orthorhombic WMoO$_6$ [Amm2], at 6 GPa by DFT (PBE) -> unit-cell edge length a 7.399 angstrom, length of lattice vector b 5.462 angstrom, c-axis lattice parameter 5.487 angstrom, theoretical density 5.628 g cm⁻³, mean nearest-neighbour (NN) spacing 1.796 angstrom, min. O–1NN distance 1.739 angstrom
monoclinic Si$_5$GeN$_8$ [Cc], under biaxial strain of +1% in the (001) plane by r2SCAN meta-GGA -> unit-cell edge length a 7.883 angstrom, length of lattice vector b 13.70 angstrom, c-axis lattice parameter 5.645 angstrom, theoretical density 3.543 g cm⁻³, mean nearest-neighbour (NN) spacing 1.741 angstrom, min. N–1NN distance 1.719 angstrom
MnFePtNi5 [P4/mmm] by DFT (PBEsol) -> unit-cell edge length a 3.593 angstrom, c-axis lattice parameter 7.112 angstrom, theoretical density 10.84 g cm⁻³, mean nearest-neighbour (NN) spacing 2.506 angstrom, min. Ni–1NN distance 2.494 angstrom, distance from Ni to its farthest first-shell neighbor 2.561 angstrom
orthorhombic Ta$_3$Nb$_3$Sn$_2$ [Pmm2] by DFT (PBEsol) -> unit-cell edge length a 5.201 angstrom, length of lattice vector b 5.321 angstrom, c-axis lattice parameter 5.257 angstrom, theoretical density 12.09 g cm⁻³, mean nearest-neighbour (NN) spacing 2.667 angstrom, min. Nb–1NN distance 2.549 angstrom
fcc Co, under uniaxial strain of +0.75% in the [111] direction by DFT (PBE) -> unit-cell edge length a 3.523 angstrom, theoretical density 8.953 g cm⁻³, mean nearest-neighbour (NN) spacing 2.484 angstrom, min. Co–1NN distance 2.484 angstrom, distance from Co to its farthest first-shell neighbor 2.499 angstrom, mean transverse strain ε$_{trans}$ -0.165 % [experiment: unstrained Co (fcc (β), Fm-3m): a = 3.55 Å (293 K); unstrained Co (fcc, Fm-3m): density = 8.8 g/cm³ (298 K)]
PdNi3 [R-3m], no spin by DFT (PBE) -> unit-cell edge length a 2.604 angstrom, c-axis lattice parameter 49.53 angstrom, theoretical density 9.677 g cm⁻³, mean nearest-neighbour (NN) spacing 2.514 angstrom
trigonal Zr$_2$Pt$_3$S$_2$Se$_8$ [P-3m1], under uniaxial strain of +1.2% in the [11-20] direction by PBE+D3(BJ) -> unit-cell edge length a 3.720 angstrom, c-axis lattice parameter 26.79 angstrom, theoretical density 7.514 g cm⁻³, mean nearest-neighbour (NN) spacing 2.549 angstrom, min. Pt–1NN distance 2.506 angstrom, distance from Pt to its farthest first-shell neighbor 2.523 angstrom
monoclinic Al$_4$AsSb$_3$ [Cm], at 0.5 GPa by r2SCAN meta-GGA -> unit-cell edge length a 14.16 angstrom, length of lattice vector b 4.274 angstrom, c-axis lattice parameter 7.397 angstrom, theoretical density 4.130 g cm⁻³, mean nearest-neighbour (NN) spacing 2.565 angstrom, mean bond length between the Al site and its 4 nearest neighbours 2.618 angstrom